DFT results

LDA predicts that triclinic BeVO2(PO4) (P1) has a ΔH_f of -2.7 eV per atom.